Simulation summary

Within r²SCAN, AlGa₃Sr₄ (Pmm2, #25) is found to have a plasma energy of 2.82 eV, a Fermi velocity vF (rms) of 3.53 ×10⁵ m/s, an interconnect figure of merit ρλ of 23.7 ×10⁻¹⁶ Ω m², a ħω_p,min of 1.93 eV, a largest principal plasma frequency of 3.45 eV and a ρ × λ (best axis) of 15.7 ×10⁻¹⁶ Ω m². Within r²SCAN, AgSn2 (I4/mmm) is found to have a calculated band gap Eg of 0.00 eV. Within r²SCAN, V4C3 (R-3m) is found to have a V 3d orbital occupancy per atom of 3.8, a vanadium 3d band centre (filled states only, Fermi level at zero) of -2.88 eV, a C 2p orbital occupancy per atom of 3.3 and a carbon 2p band centre (filled states only, Fermi level at zero) of -4.47 eV. Within r²SCAN, MnNi2InN (P4/mmm) is found to have an abs. cross section per particle volume (small sphere in water, 400–700 nm) of 14 μm²/μm³ and an abs. cross section per particle volume (small sphere in water, 700–1350 nm) of 6.3 μm²/μm³. Within r²SCAN, Mg3PtAg2 (P4/mmm) is found to have a DOS at EF with SOC of 0.31 per eV per atom. Cs3Co2F9 (C2/c) was studied in r2SCAN+U shifted to the HSE06 gap, where its photon energy hν at the 1 per micron onset of direct absorption equals 4.18 eV, its calculated onset–gap separation (E_onset − E_gap) equals 0.22 eV, its photon energy hν at the 10 per micron onset of direct absorption equals 5.03 eV, its α_direct at λ = 589 nm equals 0.00 per μm and its ideal solar cell efficiency for a 0.5 μm thick absorber with direct absorption only equals 0.0 %. MnHgS₂ (R3̄m, #166) was studied in r²SCAN, where its first-neighbor distance r(Mn–S) equals 2.35 angstrom and its first-neighbor distance r(Hg–S) equals 3.20 angstrom. NbY₂KO₆ (C2/m, #12) was studied in r²SCAN, where its ΔEf equals -3.31 eV/atom. MoW₃Te₄Se₄ (P3m1, #156) was studied in r2SCAN+rVV10, where its electron effective mass equals 0.47 m_0. Within r2SCAN+rVV10, InAcTe₂ (R3̄m, #166) is found to have an energy offset between the first and second valence bands of 1.45 eV. ammonium pentazolate (Pcca, #54) was studied in r2SCAN+rVV10, where its cell volume per atom equals 9.0 Å³ per atom. Within r²SCAN, SrLa3Ge8 (P-4m2) is found to have a L* of 77, an a* coordinate in CIELAB color space of 4, a CIELAB b* (+ yellow, − blue) of 4 and a C* value in CIELAB color space of 6. RhAl₂Br₈ (C2/m, #12) was studied in r2SCAN+rVV10 shifted to the HSE06 gap, where its real part of the refractive index for E ∥ b at 589 nm equals 1.93, its refractive index for 589 nm light polarised at an angle of 37° to the a-axis equals 1.95 and its refractive index at 589 nm at 38° to the c axis equals 2.04. CoPdPt2O6 (Cmmm) was studied in r2SCAN+U shifted to the HSE06 gap, where its calculated onset–gap separation (E_onset − E_gap) equals 0.31 eV, its photon energy hν at the 10 per micron onset of direct absorption equals 2.74 eV, its α_direct at λ = 589 nm equals 0.00 per μm and its ideal solar cell efficiency for a 0.5 μm thick absorber with direct absorption only equals 12.2 %. Ir₅Pu₂B₄ (Fmmm, #69) was studied in r²SCAN, where its plasma energy equals 2.14 eV, its Fermi velocity vF (rms) equals 2.53 ×10⁵ m/s, its interconnect figure of merit ρλ equals 37.6 ×10⁻¹⁶ Ω m², its ħω_p,min equals 1.05 eV, its largest principal plasma frequency equals 2.81 eV and its ρ × λ (best axis) equals 23.2 ×10⁻¹⁶ Ω m². Fe₂KS₃ (Cmcm, #63) was studied in HSE, where its calculated band gap Eg equals 2.38 eV. Within r²SCAN, Co₂SrSbN (Cmcm, #63) is found to have a ρλ along the worst axis of 74.6 ×10⁻¹⁶ Ω m². Within r²SCAN, RhPt₂Sb (P4/mmm, #123) is found to have an average Bader volume of Pt of 17.1 Å^3, an average Bader volume of Rh of 14.9 Å^3 and an average Bader volume of Sb of 15.2 Å^3. Within r²SCAN, InPt₆Ba₂As (R3̄m, #166) is found to have an ε′(633 nm) of 1.9 and an imaginary part of the dielectric function at 633 nm of 17. BaZn2GaSi (I4mm) was studied in r²SCAN, where its magnitude of CQ(Zn) equals 9.63 MHz, its highest pure quadrupole resonance frequency of zinc equals 2.81 MHz, its EFG tensor eigenvalue Vzz for Ga equals 0.45 ×10²¹ V/m², its asymmetry parameter η of the Ga EFG tensor equals 0.00, its magnitude of CQ(Ga) equals 1.87 MHz and its highest pure quadrupole resonance frequency of gallium equals 0.934 MHz. Within r²SCAN, InPt₇Si₂ (I4/mmm, #139) is found to have an EFG tensor eigenvalue Vzz for In of 1.75 ×10²¹ V/m², an asymmetry parameter η of the In EFG tensor of 0.00, a magnitude of CQ(In) of 32.6 MHz, a highest pure quadrupole resonance frequency of indium of 5.44 MHz, an EFG tensor eigenvalue Vzz for Si of 0.41 ×10²¹ V/m² and an asymmetry parameter η of the Si EFG tensor of 0.00. Within r2SCAN+U, Mn₂YCaO₆ (Pmn2₁, #31) is found to have an elastic modulus c44 of 53.7 GPa, an elastic modulus c55 of 95.7 GPa and an elastic modulus c66 of 117 GPa. Within r2SCAN+rVV10, Re₂Tl₃NBr₁₀ (I4/mmm, #139) is found to have a N 2p orbital occupancy per atom of 3.6, a band center ε_2p − E_VBM of occupied N states of -4.78 eV, a Br 4p orbital occupancy per atom of 5.3 and a band center ε_4p − E_VBM of occupied Br states of -2.07 eV. InNi₂Nd₂ (P4/mbm, #127) was studied in r²SCAN, where its ρλ along the worst axis equals 18.6 ×10⁻¹⁶ Ω m². Al₄ZnCu₃Y₂ (P4̄m2, #115) was studied in r²SCAN (remark: metallic, and in good metals electrons carry most of the heat), where its ratio of bulk modulus to shear modulus equals 2.08, its speed of sound (longitudinal) equals 5.55 km/s, its transverse acoustic velocity equals 3.01 km/s, its average sound velocity equals 3.36 km/s, its characteristic Debye temperature Θ equals 386 K and its minimal lattice thermal conductivity (k_min) equals 0.96 W/mK. Within r²SCAN, AuPd₃La₃ (C2/m, #12) is found to have a plasma energy of 3.24 eV, a Fermi velocity vF (rms) of 3.73 ×10⁵ m/s, an interconnect figure of merit ρλ of 18.6 ×10⁻¹⁶ Ω m², a ħω_p,min of 3.08 eV, a largest principal plasma frequency of 3.45 eV and a ρ × λ (best axis) of 17.8 ×10⁻¹⁶ Ω m². potassium orthogermanate (P2₁/c, #14) was studied in r²SCAN, where its elastic modulus c44 equals 3.7 GPa, its elastic modulus c55 equals 16.6 GPa, its elastic modulus c66 equals 8.7 GPa, its elastic modulus c15 equals -1.4 GPa, its elastic modulus c25 equals -2.0 GPa and its elastic modulus c35 equals -0.3 GPa. Within r²SCAN, Mg₁₁Ba₆F₃₄ (P1̄, #2) is found to have an elastic modulus c44 of 36.9 GPa, an elastic modulus c55 of 33.5 GPa, an elastic modulus c66 of 39.2 GPa, an elastic modulus c14 of -1.1 GPa, an elastic modulus c15 of -1.6 GPa and an elastic modulus c16 of -0.6 GPa. Within r²SCAN, Zn2OSe (I-42d) is found to have an electron effective mass of 0.14 m_0. Within r²SCAN, Au₂Ag₃La₄ (P3̄m1, #164) is found to have a ΔEf of -0.49 eV/atom. AgPd₅P (P4/mmm, #123) was studied in r²SCAN, where its ΔEf equals -0.33 eV/atom. In₅IrLa (P4/mmm, #123) was studied in r²SCAN, where its elastic modulus c11 equals 145 GPa, its elastic modulus c12 equals 39.7 GPa, its elastic modulus c13 equals 49.0 GPa, its elastic modulus c33 equals 131 GPa, its elastic modulus c44 equals 40.9 GPa and its elastic modulus c66 equals 39.6 GPa.